Calculated properties

a mean-field microkinetic model on optB88-vdW//rev-vdW-DF2 (worse than guessing on published processes) predicts that thermal ALD of Pt on Pt(111) from Pt(CH3)2(CO)2, then H2O2 (doses: 10 Pa for 2 s then 100 Pa for 10 s, with 5 s purges) (remark: this model missed its lab check; the model has no sink for the precursor's carbon, so any that stays limits growth; saturation is unsure, as dense layers rebuild the surface; self-limited growth, with solid C favoured) has a net Pt loading per cycle at T = 100 °C of 7.4 atoms/nm².
r2SCAN molecular dynamics gives the recoil ejection of Si from the surface of amorphous SiO2 with 4.1 Si-CH3 per nm² (one trajectory with 28.22 eV imparted along the outward normal to Si lying 5.60 Å below the uppermost atom and held to the surface by 4 Si-O bonds, 1.45 nm² surface cell at 0 K) (remark: a learned potential made the glass) a potential energy change at 3.97 fs of 3.98 eV, a potential energy change at 8.38 fs of 7.22 eV, a potential energy change at 12.32 fs of 8.87 eV, a potential energy change at 17.44 fs of 12.36 eV, a potential energy change at 23.29 fs of 15.45 eV and a potential energy change at 30.13 fs of 18.45 eV.
binary-encounter-Bethe (BEB) theory on G0W0 levels//ωB97X-D3(BJ) gives gaseous Ru(CO)4(SMe2) (name: tetracarbonyl(dimethyl sulfide)ruthenium) (remark: not checked against measurements) a Maxwellian electron-impact ionization rate coefficient at Te = 2 eV of 1.2e-15 m³/s, a Maxwellian electron-impact ionization rate coefficient at Te = 3 eV of 7e-15 m³/s, a Maxwellian electron-impact ionization rate coefficient at Te = 5 eV of 3.9e-14 m³/s and a Maxwellian electron-impact ionization rate coefficient at Te = 10 eV of 1.9e-13 m³/s.
LC-ωPBE-D3(BJ)/SMD//B3LYP-D4 gives HF2⁻-induced splitting of GeH(SiH3)2-OH (SiGe model cluster) at its Ge–O bond under aqueous conditions (associative attack at 1 molar etchant, with 3 more water molecules included explicitly) (remark: this method missed its lab check) a relative Gibbs energy of the pre-reactive complex (25 °C, separated reactants as zero) of 23.3 kJ mol⁻¹, a relative Gibbs energy of intermediate 1 (adduct, 25 °C, separated reactants = 0) of 36.8 kJ mol⁻¹, a free energy at 25 °C of the second activated complex (2 hydrogen transfers) relative to the sum of the individual reactant free energies of 45.2 kJ mol⁻¹, a ΔG(separated reactants → adduct Int2) at 25 °C of 24.8 kJ mol⁻¹ and a ΔGPC relative to isolated reactants (T = 25 °C) of 13.0 kJ mol⁻¹.
ωB97M-V//r2SCAN+rVV10 predicts that HCOOH adsorbate on a hydroxylated In2O3(111) surface (bixbyite structure) with a bridging OH coverage of 3.4 per nm² (coverage 0.56 per nm², reacted: split into CHO2 (on In) and H (on O), 1 O-H bond opened) (remark: not checked against measurements; other products may be lower) has an energy of reactive adsorption from the gas phase, negative for exothermic adsorption of -1.70 eV.
HSE06 predicts that an N vacancy with added F near the interface of Al2SiO5 on GaN(0001) (1.5 Å into the GaN from interface 1, the Ga face, (0001), of GaN against Al2SiO5) (remark: one site in one model; the defect moves or rebonds away from this site; includes a wider rearrangement of the stack; not checked against measurements) has a passivation reaction energy relative to F2 molecules, with the Fermi level at GaN midgap (negative if exothermic) of -2.23 eV and a defect passivation reaction energy from HF evolving 1/2 H2, exothermic negative, EF at midgap of GaN of 0.68 eV.
HSE06 predicts that B on the Al site adjacent to C on the N site in wurtzite AlN (P63mc, #186) (charge +2, spin 1/2, about Cs symmetry, nucleus: N with 1 C at 1.53 Å and 3 Al at 1.88 to 2.02 Å, 1.53 Å from the atom with the most spin) has a site-projected net spin of p character (PAW sphere) of 0.042 electrons.
r2SCAN predicts that an In atom (bonded to 5 O; to 6 O without the defect; 2.00 Å from the defect) at an O vacancy (charge +2; the missing O was bonded to 2 In and 1 Ga; nearest metals In at 2.0 Å, Ga at 2.1 Å, Ga at 2.5 Å, In at 2.7 Å and Ga at 3.3 Å) in melt-quenched amorphous InGaZnO4 (quench rate 3 K/ps) (remark: such values missed their lab check, which had only other elements; a learned potential made the glass) has a ¹¹⁵In quadrupolar coupling constant C_Q of 324 MHz and an EFG asymmetry parameter η of 0.48.